DFT results

compound	space group	functional	remark	calculated E_g^dir − E_g (DD-RSH-CAM) [eV]
RbScTe₂	No. 166	DD-RSH-CAM with spin-orbit coupling	-	0.72
Bi2SiO5	Cmc21	DD-RSH-CAM with spin-orbit coupling	-	0.00
Li₅TaO₅	No. 12	DD-RSH-CAM with spin-orbit coupling	-	0.11
Li₂MgSnSe₄	No. 82	DD-RSH-CAM with spin-orbit coupling	-	0.00
K₂HfSi₃O₉	No. 176	DD-RSH-CAM with spin-orbit coupling	-	0.19
SrPr₂Si₂S₈	No. 9	DD-RSH-CAM	4f levels left out	0.01
spinel ZnIn2O4	Fd-3m	DD-RSH-CAM with spin-orbit coupling	-	0.02
P2Cl4	P-1	DD-RSH-CAM	-	0.22
Li₂CdO₂	No. 164	DD-RSH-CAM with spin-orbit coupling	-	0.30